Calculated properties

Crystal, System, Method, Remark, Gallium 2p3/2 core-electron binding energy shift (ΔCEBE) from the same level in the substrate [eV]
clean GaN(10-10), "surface Ga atom (bonded to 3 N, and to Cl of the adsorbate; level with the adsorbate-free surface's top heavy atom) beside reacted AlCl3 (split into AlCl2 (on Ga and N) and Cl (on Ga)), at a coverage of 1.01/nm²", HSE06 ΔSCF on r2SCAN+rVV10 geometries, "its lab check passed, but had no case like this; other products may be lower", 0.61
pristine β-Ga2O3(010), "surface Ga atom (bonded to 3 O, and to Cl of the adsorbate; 0.1 Å above the adsorbate-free surface's top heavy atom; Ga-O 1.81 to 1.91 Å, Ga-adsorbate Cl 2.22 Å) beside reacted ZrCl4 (split into Cl3Zr (on Ga and O) and Cl (on Ga)), at a coverage of 0.73/nm²", PBEsol ΔSCF on r2SCAN+rVV10 geometries, "its lab check passed, but had no case like this; the surface is metastable, as it has a lower form; other products may be lower", 0.67